Task: estimate the RPBE result for a (010)-oriented ζ-Fe2N-type W₂C surface (9.1 Å film).
Answer: computed energy gap 0.0 eV
Measurements on bulk W2C (orthorhombic, Pbcn) find a band gap of 0 eV (metallic, no gap).

Task: estimate the GGA-PBEsol result for Pt substituting for Co in Co (space group Fm-3m) (1 in 27).
Answer: lattice constant a 3.488 angstrom, mean dopant-site bond length (CN = 12) 2.515 angstrom and volume change per atom 2.027 %